We ran PBEsol (partly with r2SCAN force constants) + T-matrix and Boltzmann transport on a Nb_Ga center in β-gallium sesquioxide (Ga(oct) site, q = +1, 1 unpaired electron, phonon scattering by free carriers omitted, 1×10^20 cm^-3 defects) (remark: the same calculation in r2SCAN missed its lab check on dopants that give free carriers; the defect's scattering is probably a little low; leaves out scattering by the defect's spin or reorientation; the longest shear waves are probably too slow) and found that its average inverse relaxation time for phonon-defect scattering at 1 THz is 0.13 ns⁻¹. When a Cd_Si center in 4H-carborundum (4H phase, 1×10²⁰ defects/cm³ on Si h sites, +1 charge state, spin moment 3 μB each, excluding scattering by free carriers) is calculated with r2SCAN + T-matrix and Boltzmann transport (remark: this method missed its lab check on dopants that give free carriers; the defect's scattering is probably a little low; leaves out scattering by the defect's spin or reorientation), the average inverse relaxation time for phonon-defect scattering at 2 THz is 1.8 ns⁻¹, the average inverse relaxation time for phonon-defect scattering at 3 THz is 39 ns⁻¹, the average inverse relaxation time for phonon-defect scattering at 4 THz is 670 ns⁻¹, the average inverse relaxation time for phonon-defect scattering at 6 THz is 56 ns⁻¹, the average inverse relaxation time for phonon-defect scattering at 8 THz is 74 ns⁻¹ and the average inverse relaxation time for phonon-defect scattering at 12 THz is 100 ns⁻¹. When a Fe_i center in B4 zinc monoxide (defect conc. 1E20/cm3, q = +2, 4 unpaired e⁻, excl. free-carrier scattering) is calculated with HSE06 (partly with r2SCAN force constants) + T-matrix and Boltzmann transport (remark: the same calculation in r2SCAN missed its lab check on dopants that give free carriers; the defect's scattering is probably a little low; leaves out scattering by the defect's spin or reorientation), the average inverse relaxation time for phonon-defect scattering at 1.5 THz is 47 ns⁻¹, the average inverse relaxation time for phonon-defect scattering at 2 THz is 46 ns⁻¹, the average inverse relaxation time for phonon-defect scattering at 3 THz is 100 ns⁻¹ and the average inverse relaxation time for phonon-defect scattering at 4 THz is 110 ns⁻¹.